Computed values

1. dried amorphous SiO2 with strained, exposed Si sites, 1.4 free OH/nm² and adsorbed GeH4, molecular adsorption, coverage 0.69 nm⁻²: rev-vdW-DF2//r2SCAN+rVV10 (remark: the same calculation in r2SCAN+rVV10 missed its lab check; one small patch, and a learned potential made the glass; the surface is metastable, as it has a lower form) adsorption energy, negative when adsorption is favourable -0.28 eV
2. 2,2,6,6-tetramethyl-3,5-heptanedione (enol) adsorbed on Si(100)-(2×1), with one OH and one H on each dimer, and every OH on the same side of the row, molecular adsorption, coverage 0.42 nm⁻²: rev-vdW-DF2//r2SCAN+rVV10 (remark: not checked against measurements) adsorption energy, negative when adsorption is favourable -0.79 eV
3. O2 adsorbed on amorphous Al2O3 with 7.2 F per nm², coverage 0.90 per nm², intact: RPBE-D3//r2SCAN+rVV10 (remark: not checked against measurements; one small patch, and a learned potential made the glass; the surface is metastable, as it has a lower form) adsorption energy, negative when adsorption is favourable -0.14 eV